Ga2O3 in the amorphous state, Ga atom (neighbours O at 1.86, 1.87, 1.88 and 1.92 Å; nearest metal Ga at 2.87 Å; 2.36 Å from the defect) at an O vacancy holding two H (charge +1; as one H on metal and a hydroxyl; the missing O was bonded to 3 Ga; nearest metals Ga at 2.0 Å, Ga at 2.2 Å, Ga at 2.6 Å, Ga at 2.7 Å and Ga at 2.9 Å); LAK on r²SCAN geometries (remark: a learned potential made the glass; this form is never the stable one in HSE06); net s spin on the atom (in its PAW sphere) 0.009 electrons; net p spin on the atom (in its PAW sphere) 0.007 electrons; net d spin on the atom (in its PAW sphere) 0.007 electrons
neutral Fe atom interacting with a neutral Tl atom in vacuum, putative electronic ground state; scalar-relativistic r²SCAN; highest occupied orbital energy (2.4 Å apart) -4.26 eV
the Si-terminated fluorite CoSi2(111) / 11.4 Cl atoms per nm² / Si-terminated fluorite CoSi2(111) junction, listed from the bottom up, close-packed rows parallel, the two leads twinned; RPBE (remark: the same calculation in r2SCAN missed its lab check; an idealized interface; a small or negative work is unsure); work of separation (at the weakest cut) -0.14 J/m²
BF3 adsorbed on Mo(110); detailed balance with unit sticking on optB88-vdW//rev-vdW-DF2 (remark: the same calculation in rev-vdW-DF2 missed its lab check on binding energies); log10 of the desorption rate constant in s⁻¹ (200 °C) 9.5; log10 of the desorption rate constant in s⁻¹ (300 °C) 10.7; log10 of the desorption rate constant in s⁻¹ (400 °C) 11.4
clean (0001) facet of Co, HfCl4 adsorbed on a full inhibitor layer of bis(dimethylamino)dimethylsilane (bound by SiMe2(NMe2)2 → SiC6H17N2* + ½ H2; 0.7 per nm²), 1.47 nm² surface unit cell; transition-state theory on optB88-vdW//r²SCAN+rVV10 (remark: not checked against measurements; with estimated vibrations); Arrhenius activation energy of molecular desorption (250 °C) 2.04 eV; log10 of the rate constant of molecular desorption in s⁻¹ (150 °C) -6.8; log10 of the rate constant of molecular desorption in s⁻¹ (250 °C) -2.1; log10 of the rate constant of molecular desorption in s⁻¹ (350 °C) 1.0
reaction SiHCl2* → SiHCl* + Cl* on Si-terminated ZrSi2(021) (axes c < a < b); harmonic transition-state theory on r²SCAN+rVV10//rev-vdW-DF2 (remark: the same calculation in rev-vdW-DF2 missed its lab check on barriers); log10 of the forward rate constant in s⁻¹ (200 °C) 7.7; log10 of the forward rate constant in s⁻¹ (300 °C) 8.5; log10 of the forward rate constant in s⁻¹ (400 °C) 9.0; log10 of the backward rate constant in s⁻¹ (300 °C, per site at unit coverages) 2.4
SiO2 on the polar planes of Al0.25Ga0.75N, N atom (bonded to 1 Si at 1.80 Å, 1 Al at 1.90 Å and 2 Ga at 1.95 to 1.98 Å; 0.7 Å into the Al0.25Ga0.75N from the interface at the N face (000-1) of Al0.25Ga0.75N) in a stack; hybrid DFT (HSE06) (remark: one small model of the interface); intrinsic-atomic-orbital (IAO) charge of N (ground state) -0.97 e
NiAl [Pm-3m], free-standing 0.65 nm diameter [111] nanowire, 14 atoms per repeat, as Al7Ni7; DFT (r2SCAN) (remark: this method missed its lab check on elements' work functions); work function 4.44 eV
added Al atom in a-SiCN:H (H content 21 at.%), charge 0 e, most stable site in each amorphous cell, cell-averaged; PBEsol on r²SCAN geometries (remark: not checked against measurements; the glass is a bond-switching model; the guest binds to a flaw of the glass in some cells; an electronic state is unsure); solution energy (against bulk Al) -1.81 eV; solution energy (against a free Al atom) -5.62 eV
clean (111) facet of Cu, reaction HfCp(NMe2)3 → C11H22HfN3* + H* (by C-H scission; HfCp(NMe2)3 = (cyclopentadienyl)tris(dimethylamido)hafnium) at a full inhibitor layer of pyrrole (bound by pyrrole → C4H4N* + ½ H2; 4.0 per nm²), less one molecule per cell,, 1.48 nm² surface unit cell; r²SCAN+rVV10 (remark: not checked against measurements; a product has no bond to the surface, and might desorb); reaction energy (from the separated reactants to the adsorbed products) -0.63 eV
gas-phase ion-pair formation e⁻ + In(C5Me5)Me2 → InMe2⁺ + C5Me5⁻ + e⁻; PBE0-D3(BJ)//ωB97X-D3(BJ) (remark: not checked against measurements); thermochemical threshold energy at 0 K 6.79 eV
amorphous SiO2 with 4.1 OH/nm², reaction O-H* + SiMe3Cl → O-SiMe3* + HCl (first ligand exchange), surface cell area 1.45 nm²; r²SCAN+rVV10 (remark: not checked against measurements; one patch of a glass that a learned potential made; the reference surface relaxed to a lower form); adsorption energy before reaction (negative if bound) -0.81 eV; reaction energy (from the separated reactants to the separated products) -0.21 eV; reaction energy (from the separated reactants to the separated products, at the best site found) -0.32 eV; reaction energy (from the separated reactants to the adsorbed products, before desorption) -0.55 eV; desorption energy of the gaseous product 0.34 eV
hexagonal SiC (silicon carbide) [P63mc, No. 186], Ge_Si at the (4,4) quadruple Shockley stacking fault (4SSF) on (0001), 4H polytype, Zhdanov symbol read towards the Si-terminated face, charge state q = 0; r²SCAN (VASP) (remark: not checked against measurements); segregation energy (on the site nearest the fault plane, negative if bound, from the bulk's hexagonal site) -0.001 eV
protolytic elimination of CH4 from Al(CH3)3 + N2H4 to form Al(NH2NH)(CH3)2 in the gas phase; ωB97X-D3(BJ); reaction entropy at 298 K and 1 bar -28.6 J/(mol K); zero-point contribution to the reaction enthalpy -0.3 kJ/mol
single antimony atom on free-standing graphene with a V6 hexavacancy (one ring); HSE06+rVV10 on r²SCAN+rVV10 geometries (remark: not checked against measurements; the saddle is unconfirmed; leaving the opening costs more; this method shows no barrier at that structure); barrier to pass through the sheet from where it lands -0.01 eV
lanthanum- and molybdenum-doped TiO2 anatase (2 La and 1 Mo in place of titanium in 8 formula units), lowest-energy configuration found, zero stress, space group P1; r²SCAN+rVV10 (remark: not checked against measurements; the anatase cell is probably only metastable; the anatase cell is partly reconstructed); shortest lattice constant 3.793 Å; middle lattice constant 3.911 Å; longest lattice constant 10.855 Å; volume per formula unit 39.53 Å³; largest displacement from an ideal site 1.34 Å
diamond cubic Si [Fd-3m], Li on Si's site; DD-RSH-CAM; zero phonon line (hole capture at charge -1) 0.62 eV; relaxation energy (hole capture at charge -1) 0.13 eV; mean phonon energy (hole capture at charge -1) 44 meV; lower bound on the Huang Rhys factor (hole capture at charge -1) 3.0; classical barrier to nonradiative capture (hole capture at charge -1) 0.44 eV; emission peak if radiative (hole capture at charge -1) 0.49 eV
intermediate structure of parallel bilayer MoS2 halfway between the AbA BcB and AbA CaC configurations, under -4% biaxial strain, stacking listed bottom to top, anions in uppercase; DFT-LDA (remark: not checked against measurements); energy relative to AbA BcB stacking 15.80 meV per unit cell; interlayer spacing between the facing atomic planes 3.120 Å
Al [Fm-3m], free-standing 0.42 nm thick (110) film, 3 atomic layers, 300 K, current along [001]; DFT (r2SCAN) (remark: not checked against measurements); ballistic conductance per width 6.76 G₀/nm; ballistic conductance per cross-sectional area 1.24 ×10¹⁵ S/m²; ratio to the bulk's ballistic conductance per area 0.838; ratio to the bulk's conductivity (at the same constant relaxation time) 0.724
oxygen vacancy (V_O) close to the interface between amorphous HfO2 and amorphous In3GaZn2O8, at a depth of 0.5 Å in amorphous In3GaZn2O8 from interface 1; hybrid DFT (HSE06) (remark: one site in one model; one charge is only metastable; the glass itself may hold the carrier; a lower structure may be missing; this method missed its lab check); transition level above valence band of amorphous In3GaZn2O8 (+2/+1) 2.39 eV
Si dangling bond backed by two O and one Si near the SiO2/Si(001) interface (model 2), 0.9 Å into the amorphous SiO2 from interface 1, total charge 0, reaction: Si-H + H2O → Si-OH + H2; r²SCAN+rVV10 + transition-state theory with a kT/h prefactor (remark: one path at one site in one model; not checked against measurements); log10 of the zero-point-corrected forward rate per second (at 125 °C) -3.5; log10 of the zero-point-corrected forward rate per second (at 400 °C) 3.4
the intermediate in the aqueous cleavage of the Si-Si bond of Si(SiH3)2(OH)-SiH3 (a cluster model of silicon) by HF with H3O⁺, 3 further explicit waters, etchant at 1 mol/L, its parts already together, associative path; at this point: adduct; B3LYP-D4/C-PCM; Si-Si distance (bond to the leaving group) 2.439 Å; Si-F distance (new bond) 1.860 Å; angle between the new bond and the bond to the leaving group 176 degrees
Ru/Pt(2 ML)/Ru(0001) with the overlayer pseudomorphic, single adatom; DFT (PBEsol) (remark: the same calculation in r2SCAN+rVV10 missed its lab check on metal adatoms; the adatom is metastable, as it's lower once it enters or rearranges the surface; the added element's arrangement is assumed); adsorption energy from the free atom (negative if bound) -5.022 eV
Si-substituted Pca2₁ ZrO2, 6.25% of cation sites, Zr30Si2O64 SQS (one configuration), (111) film, in-plane strain -1% biaxial, single domain, long axis labelled 1, polarization axis labelled 3 with its sense taken from the fluorite parent; DFT (PBEsol) (remark: not checked against measurements); elastic constant C44 70 GPa; elastic constant C55 34 GPa; elastic constant C66 89 GPa